Simulation summary

With r2SCAN + Boltzmann transport with a constant mean free path, we obtain for theta-CuGa2 [P4/mmm] (r2SCAN structure) (remark: this method missed its lab check; the bands' parts of the mean Hall coefficient nearly cancel, so unequal scattering could change even its sign) a 295 K Hall concentration (unsigned, from the mean Hall coefficient) of 53.2 ×10²² cm⁻³ and a carrier Hall mobility normalised to a mean free path of 1 nm at 295 K of 0.117 cm2/V·s.